Computed values

With rev-vdW-DF2, we obtain for an ordered monolayer of the phosphonic acid C11H26NO3P (R-PO(OH)2 → RPO3H* + ½ H2, R = 11-aminoundecyl) on pristine Ag(111) (3.47 molecules per nm², 1 per cell) (remark: this kind of calculation missed its lab check; such tilts were far too large) a chain tilt θ_t away from the perpendicular to the surface of 52 degrees.
Calculations on an ordered monolayer of the phosphonic acid C18H39O3P (R-PO(OH)2 → RPO3* + H2, R = octadecyl) on pristine Al(111) (3.63 molecules per nm², 1 per cell) with rev-vdW-DF2 (remark: this kind of calculation missed its lab check; such tilts were far too large) yield a chain tilt θ_t away from the perpendicular to the surface of 49 degrees.